At the hybrid DFT (HSE06) level, CrVO4-type InVO4 shows a calculated bandgap of 4.71 eV.

According to hybrid DFT (HSE06), La7PN5 (Cmcm) has a calculated bandgap of 0.00 eV.

According to DFT (r2SCAN), K2MgH2F2 (I4/mmm) has a calculated bandgap of 4.01 eV.

According to r²SCAN+rVV10, Pd2SnO6 (C2/m) has a calculated bandgap of 1.52 eV.

At the hybrid DFT (HSE06) level, Tl4VSe4 (I-42m) shows a calculated bandgap of 0.43 eV.

At the hybrid DFT (HSE06) level, C15H10Cl2O2 (P-1) shows a calculated bandgap of 2.48 eV.

According to DFT (r2SCAN), TaNiIrAl (F-43m) has a calculated bandgap of 0.00 eV.

At the DFT (r2SCAN) level, Au2SbTe (R3m) shows a calculated bandgap of 0.00 eV.

At the hybrid DFT (HSE06) level, InCrCl6 (C2) shows a calculated bandgap of 4.20 eV.

According to hybrid DFT (HSE06), Sr2CeNpP4 (P2/m) has a calculated bandgap of 0.93 eV.

According to hybrid DFT (HSE06), InAlSn (F-43m) has a calculated bandgap of 0.00 eV.

At the DFT (r2SCAN) level, Ra2CuO3 (Immm) shows a calculated bandgap of 0.81 eV.

At the hybrid DFT (HSE06) level, BiAlGeO5 (Pbam) shows a calculated bandgap of 3.30 eV.

According to hybrid DFT (HSE06), CaMnMo2O8 (I-4m2) has a calculated bandgap of 4.58 eV.

According to hybrid DFT (HSE06), LaMg3As3 (R-3) has a calculated bandgap of 1.62 eV.

According to hybrid DFT (HSE06), MgZrMoO6 (P42nm) has a calculated bandgap of 3.03 eV.

According to hybrid DFT (HSE06), RbBiCuCl6 (C2) has a calculated bandgap of 2.46 eV.

At the DFT (r2SCAN) level, MnNi5 (P-62m) shows a calculated bandgap of 0.00 eV.

According to hybrid DFT (HSE06), Cs3K2TcO6 (C2/m) has a calculated bandgap of 2.79 eV.

At the DFT (r2SCAN) level, FeCo2 (P2/m) shows a calculated bandgap of 0.00 eV.

According to hybrid DFT (HSE06), Pa2I8Cl (C2/m) has a calculated bandgap of 0.77 eV.

According to hybrid DFT (HSE06), ordered KHgSb0.5As0.5 (P3m1) has a calculated bandgap of 0.00 eV.

According to DFT (r2SCAN), Li8Bi2Po (Immm) has a calculated bandgap of 1.05 eV.

At the hybrid DFT (HSE06) level, Fr3Hg2Cl7 (I4/mmm) shows a calculated bandgap of 1.55 eV.

According to r²SCAN+rVV10, Ba2SrIr (Cmcm) has a calculated bandgap of 0.00 eV.

At the hybrid DFT (HSE06) level, SrYAlS4 (P2_1/m) shows a calculated bandgap of 2.66 eV.

According to hybrid DFT (HSE06), Sr6ZnOs2O12 (C2/m) has a calculated bandgap of 2.71 eV.

At the DFT (r2SCAN) level, U2Al3C4 (P63/mmc) shows a calculated bandgap of 0.00 eV.

At the hybrid DFT (HSE06) level, CH5ClN6 (P2_1/c) shows a calculated bandgap of 5.47 eV.

According to DFT (r2SCAN), Pd6CuSe2 (Fmmm) has a calculated bandgap of 0.00 eV.

According to hybrid DFT (HSE06), MgGaBr3 (Pnma) has a calculated bandgap of 3.30 eV.

At the hybrid DFT (HSE06) level, InCrSe3 (Pnma) shows a calculated bandgap of 1.78 eV.